Formula  Case  Functional  Remark  Result
substitutional nitrogen (N_O) with additional hydrogen near the a-HfO2/a-In3GaZn2O8 heterointerface  a-In3GaZn2O8 side of interface 1, d = 6.4 Å  hybrid DFT (HSE06)  one site in one model; the passivant doesn't stay bonded at the defect; this method missed its lab check  Fermi contact coupling of 14N at the atom carrying the most spin, charge state +4 22.7 MHz
substitutional nitrogen (N_O) with additional fluorine near the a-Al2O3/a-InGaZnO4 heterointerface  a-InGaZnO4 side of interface 1, d = 2.5 Å  hybrid DFT (HSE06)  one site in one model; this method missed its lab check  Fermi contact coupling of 14N at the atom carrying the most spin, charge state +1 33.9 MHz
O vacancy with added NH near the a-SiO2/a-InGaZnO4 interface  a-InGaZnO4 side of interface 1, d = 1.3 Å  hybrid DFT (HSE06)  one site in one model; the passivant doesn't stay bonded at the defect; this method missed its lab check  Fermi contact coupling of 14N at the atom carrying the most spin, charge state +4 26.6 MHz
V_O with added N near the a-Al2O3/a-InGaZn4O7 interface  a-InGaZn4O7 side of interface 1, d = 2.2 Å  hybrid DFT (HSE06)  one site in one model; the passivant doesn't stay bonded at the defect; this method missed its lab check  Fermi contact coupling of 14N at the atom carrying the most spin, charge state +4 9.3 MHz
Ga vacancy near the interface of Al2O3 on GaN(0001)  6.1 Å into GaN from interface 1, Ga-polarity (0001) face of GaN touching Al2O3, 4 bonds to N  hybrid DFT (HSE06)  one site in one model; the defect moves or rebonds away from this site; this method missed its lab check  Fermi contact coupling of 14N at the atom carrying the most spin, charge state +4 62.3 MHz
O vacancy with added NH near the a-HfO2/a-In2O3 interface  a-HfO2 side of interface 1, d = 2.0 Å  hybrid DFT (HSE06)  one site in one model; the passivant doesn't stay bonded at the defect; this method missed its lab check  Fermi contact coupling of 14N at the atom carrying the most spin, charge state +3 21.4 MHz
extra O atom at an interstitial site near the SiO2/Si3N4 interface  on the a-Si3N4 side, 2.9 Å from interface 1, bonds to Si: 2 at charge +1, 2 at charge -2  hybrid DFT (HSE06)  one site in one model; this method missed its lab check  Fermi contact coupling of 14N at the atom carrying the most spin, charge state +1 23.8 MHz
V_O with added N near the a-Al2O3/a-InGa3Zn2O8 interface  a-InGa3Zn2O8 side of interface 1, d = 0.3 Å  hybrid DFT (HSE06)  one site in one model; this method missed its lab check  Fermi contact coupling of 14N at the atom carrying the most spin, charge state 0 28.6 MHz
O vacancy with 2 neighboring O replaced by 2 N, near the a-HfO2/a-InGa3Zn2O8 interface  a-InGa3Zn2O8 side of interface 1, d = 0.7 Å  hybrid DFT (HSE06)  one site in one model; the defect moves or rebonds away from this site; this method missed its lab check  Fermi contact coupling of 14N at the atom carrying the most spin, charge state +3 27.0 MHz